Calculated properties

[r2SCAN] a-InGaZnO4 (cooling rate 3 K/ps), O atom (bonded to 2 In and 1 Ga; 3.88 Å from the defect) at an O vacancy (charge +2; the missing O was bonded to 2 Ga and 1 Zn; nearest metals Ga at 1.9 Å, Zn at 1.9 Å, Ga at 2.0 Å, Zn at 3.2 Å and Zn at 3.3 Å) (remark: not checked against measurements; a learned potential made the glass; without the cell's charged background, about 0.2 eV higher per unit of positive charge; with the core hole its sign may differ): initial-state O 1s binding-energy shift (relative to its element's mean in the defect-free film) = -0.07 eV, initial-state O 1s binding-energy shift (relative to the same atom without the defect) = 0.19 eV